* oxygen vacancy in amorphous In–Ga–Zn–O (In:Ga:Zn = 4:2:3), 21 sampled sites that can trap electrons, Fermi level at the conduction band minimum: HSE06 (relaxed in HSE06) (remark: a learned potential made the glass; not checked against measurements) proportion of sites with a stable charge of +2 67 %, proportion of sites with a stable charge of 0 33 %